Simulation summary

Compound & System & Theory & Remark & Result \\
\hline
RP-phase Ba$_5$Ti$_4$O$_{13}$ & under stress-free conditions & PBEsol & not checked against measurements & energy relative to 4 perovskite BaTiO3 + 1 rock-salt BaO -396.6 meV per formula unit \\
β-Si$_3$N$_4$(0001) functionalized with NH$_2$ at 6.0/nm² and NH at 6.0/nm² & band of the scissor of CH2 bonded to C and N (mixed with the antisymmetric deformation of CH3 bonded to C; the lower in wavenumber of 2 such; one mode per cell) at the reacting site before the step N-Hf(NH2)(NEtMe)2* + NH3 → N-Hf(NH2)2(NEtMe)* + HNEtMe (earlier: Hf(NEtMe)4 binds at N-H and loses NEtMe as HNEtMe, then NH3 replaces the grafted group's NEtMe with NH2, releasing HNEtMe), in-plane cell area of 1.5 nm² & PBEsol & not checked against measurements & infrared intensity (per cell, field normal to the surface) 0.0 km/mol \\
SiH(NMe2)3 adsorbed on bare hexagonal La2O3(0001) & molecular adsorption, coverage 0.83 nm⁻² & r2SCAN+rVV10 & - & deformation energy of the surface 0.96 eV; deformation energy of the adsorbate 3.62 eV; interaction energy of the deformed adsorbate and surface -5.93 eV; nonlocal dispersion term of the adsorption energy -0.76 eV \\
hydroxylated ($\bar{1}$11) face of monoclinic-phase HfO$_2$ bearing 2.3 terminal and 2.3 bridging OH groups per square nanometer & surface Hf atom (bonded to 6 O, and to O of the adsorbate; 1.6 Å below the adsorbate-free surface's top heavy atom) beside the adsorbed product of the step O-Zr(C5H5)(NMe2)2* + H2O → O-Zr(C5H5)(NMe2)(OH)* + HNMe2 (earlier: ZrCp(NMe2)3 binds at O-H and loses NMe2 as HNMe2), surface coverage 0.76 nm⁻² & r2SCAN on r2SCAN+rVV10 geometries & the product may have lower forms & Bader charge of Hf (ground state) 2.68 e; Bader charge of Hf (with the core hole, counting its charge) 2.83 e \\
NF$_3$ adsorbed on a bare Cu$_2$O(111) slab & molecular adsorption, coverage 0.81 nm⁻² & r2SCAN+rVV10 & not checked against measurements; at best metastable, as a reacted form is lower in r2SCAN+rVV10 & adsorption energy (negative if bound) -0.63 eV \\
a-InGaZnO$_4$ & reaction In-O + H2S → In-SH + H-O of one molecule with one In-O bond, at one 2.07 Å bond picked for a low transition state and for a low product, with the attacked In bonded to 5 O, and the leaving O to 1 Zn, 2 Ga and 1 In at angles of 93°, 117° and 129° to the bond & PBE0-D3(BJ) on r2SCAN+rVV10 geometries & a learned potential made the glass & calculated gap of the cell at Γ (before the molecule comes) 3.34 eV \\
a-SiO$_2$ surface at a coverage of 4.1 OH/nm² & band of the N-C stretch of CH2 bonded to C and N (mixed with the rock of CH3 bonded to C; C-C stretch of CH3 bonded to C; the lower in wavenumber of 2 such; one mode per cell) at the reacting site before the step (O)2Hf(NEtMe)2* + H2O → (O)2Hf(NEtMe)(OH)* + HNEtMe (earlier: Hf(NEtMe)4 binds at O-H and loses NEtMe as HNEtMe, then the grafted group loses NEtMe as HNEtMe to another O-H), in-plane cell area of 1.5 nm² & PBEsol & not checked against measurements; one small patch, and a learned potential made the glass & infrared intensity (per cell, field normal to the surface) 15 km/mol \\
perfect bcc lattice of molybdenum & mode I loading normal to (110) at 0 K, fixed cross-section, no shear, slip suppressed by the minimum cell size, tension positive & r²SCAN & - & normal stress (at 30% strain) 46.0 GPa; normal stress (at 33% strain) 45.4 GPa; normal stress (at 36% strain) 44.3 GPa \\
gas-phase ion-pair formation e⁻ + Co(CO)2(NO)(NMe3) → Co(CO)2(NO)⁻ + NMe3⁺ + e⁻ & - & r2SCAN-D4//ωB97X-D3(BJ) & not checked against measurements & thermochemical threshold energy at 0 K 6.71 eV \\
Si at the Σ11 (113)[1-10] symmetric tilt grain boundary in bcc W & 1.0 solute atoms per nm² & PBEsol & the same calculation in r2SCAN missed its lab check & segregation energy from its most stable site in bulk W (negative if bound) (most stable site) -1.71 eV \\
amorphous Ga-Zn mixed oxide with a molar Ga-to-Zn ratio of 1:1 & O atom (neighbours Ga at 1.92 Å (which has 4 O), Zn at 2.00 Å (4 O), Zn at 2.01 Å (4 O), Zn at 2.15 Å (4 O); 3.04 Å from the defect) at an O vacancy (charge 0; the missing O was bonded to 2 Ga and 1 Zn; nearest metals Ga at 1.7 Å, Zn at 1.9 Å, Ga at 2.9 Å, Ga at 3.0 Å and Ga at 3.6 Å) & LAK with a full core hole on r2SCAN geometries & such values missed their lab check; a learned potential made the glass; includes a lasting rearrangement of the glass & shift of the onset of the O K-edge absorption (relative to the same atom without the defect) 0.86 eV; shift of the centroid of the O K-edge absorption (relative to the same atom without the defect) -0.01 eV \\
amorphous In$_2$O$_3$ & O atom (bonded to 4 In; 2.78 Å from the defect) at an O vacancy holding one H (charge +1; as H on metal; the missing O was bonded to 4 In; nearest metals In at 2.3 Å, In at 2.4 Å, In at 2.5 Å, In at 2.5 Å and In at 3.0 Å) & r²SCAN & not checked against measurements; a learned potential made the glass; without the cell's charged background, about 0.2 eV higher per unit of positive charge; with the core hole its sign may differ & initial-state O 1s binding-energy shift (relative to its element's mean in the defect-free film) 0.09 eV; initial-state O 1s binding-energy shift (relative to the same atom without the defect) 0.08 eV \\